Task: estimate the DFT (LDA) result for Au6GeRb2Si (space group #160).
Answer: E_mix (ref. RbAu3Si and RbAu3Ge, both R3m) -1.366 meV/atom